Computed values

Within r2SCAN+D4, LiBH4 (space group P42/nmc) is found to have a crystal density of 0.81 g/cm³ and an energy relative to competing phases of 27 meV/atom. Experimentally, LiBH4 (Pnma) has a density of 0.666 g/cm³.
Within HSE, Bi2PoO2 (space group I4/mmm) is found to have a calculated energy band gap of 0.00 eV.
Within PBEsol, Reuss's bound at 300 K, rock-salt CsF (space group Fm-3m) is found to have a BR (300 K, PBEsol) of 21.5 GPa. In experiments on CsF (Fm-3m), the bulk modulus is 25 GPa.
Within r2SCAN+U+rVV10, MoFeCl6 (space group R3) is found to have a magnetization M of 0.00 μB/atom.
Within PBE0, KScS2O8 (space group R-3m) is found to have a magnetization M of 0.00 μB/atom.
MnPbSrO4 (space group P4/mbm) was studied in r2SCAN+rVV10, where its magnetization M equals 0.00 μB/atom.
Within r²SCAN, Cu2CsF7 (space group P2/c) is found to have a formation energy of -1.97 eV per atom.
VAlO3 (space group R-3) was studied in r²SCAN, where its magnetization M equals 0.00 μB/atom.
Ag2Sr4C6Se5 (space group P-1) was studied in r2SCAN+rVV10, where its crystal density equals 4.89 g/cm³, its energy relative to competing phases equals 51 meV/atom, its cohesive energy Ec equals 5.44 eV per atom and its DOS at EF equals 0.01 per eV per atom.
NH4MnAs3S6 (space group R3) was studied in r²SCAN, where its magnetization M equals 0.00 μB/atom.
Al3Pt2Ho3Si (space group P-62m) was studied in GGA-PBE, where its formation energy equals -0.91 eV per atom.
CuFeCs2H6 (space group P-3m1) was studied in r²SCAN, where its current spin polarization P (maximized over direction) equals 0.0 %, its maximal altermagnetic spin-splitting energy equals 0.00 eV and its average altermagnetic spin splitting equals 0.000 eV.
Heusler AlCu2Sc was studied in r²SCAN, where its crystal density equals 5.66 g/cm³, its energy relative to competing phases equals -17 meV/atom, its cohesive energy Ec equals 4.29 eV per atom and its DOS at EF equals 0.37 per eV per atom.
AlCoO3 (space group R3c) (species: Fe) was studied in r²SCAN, where its energy released on reaction with solid Fe equals 1.93 eV per Fe atom and its first-step mass gain due to Fe uptake equals 10.4 %.
NiSrC2 (space group Amm2) was studied in r²SCAN, where its formation energy equals -0.19 eV per atom.
Within r2SCAN+U, LiNiSbO4 (space group Imma) is found to have an average volume per atom of 11.2 Å3/atom.
Within r²SCAN, Ca2SrLi2O4 (space group R-3m) is found to have an energy relative to competing phases of 34 meV/atom.
Rh4CaAs3 (space group P4/mmm) was studied in r²SCAN, where its bulk modulus K equals 133 GPa.
Within r2SCAN+U, Na2Mn4Cl11 (space group C2/m) is found to have a crystal density of 2.68 g/cm³, an energy relative to competing phases of 32 meV/atom and a DOS at EF of 0.11 per eV per atom.
OsNaF6 (space group Fm-3m) was studied in r²SCAN, where its average volume per atom equals 17.9 Å3/atom.
cooperite (PtS) was studied in HSE, where its calculated energy band gap equals 1.65 eV. When it is measured, the band gap is 0.64 eV (thermal gap).
Within r2SCAN+rVV10, Zn2CsSb2 (space group I4/mmm) is found to have a formation energy of -0.35 eV per atom.
Sn3Zr5C (space group P6_3/mcm) was studied in r²SCAN, where its formation energy equals -0.77 eV per atom.
Within GGA-PBE, NiTi2As (space group R3m) is found to have a magnetization M of 0.00 μB/atom.
Within HSE, Sn2YIF6 (space group R-3m) is found to have a magnetization M of 0.00 μB/atom.
Within r2SCAN+U+rVV10, TiLiCl3 (space group R32) is found to have a magnetization M of 0.40 μB/atom.
Fe17Th2 (space group R-3m) was studied in r²SCAN, where its crystal density equals 8.75 g/cm³, its energy relative to competing phases equals 13 meV/atom, its cohesive energy Ec equals 4.79 eV per atom and its DOS at EF equals 0.63 per eV per atom.
Bi2FeCrO6 (space group R3) was studied in r²SCAN, where its magnetisation μ_0M computed with the r²SCAN functional equals 0.19 T.
Within PBEsol+DMFT at 600 K, VMnO3 (space group Im-3) (double counting: following, kelvin: 600) is found to have an average long-lived magnetic moment of the Mn atoms from DMFT of 4.2 μB.
KNiCl3 (space group I4/mcm) was studied in r2SCAN+U+rVV10 fit to orders, mean field, where its T_N^MF (total-energy mapping) equals 450 K.
Within GGA-PBE, AcAsTe (space group Pnma) is found to have a formation energy of -1.27 eV per atom.
TlKO2 (space group I-42d) was studied in r²SCAN, where its magnetization M equals 0.00 μB/atom.